Computed values

Compound; Case; Method; Remark; E_segr vs interstitial solute in bulk NiSi (<0 = bound) [eV]
(101) twin boundary of MnP-structure NiSi doped with C on an interstitial site; most stable interstitial site that displaces no host atom, one solute atom per 1.01 nm²; r2SCAN; not checked against measurements; -1.35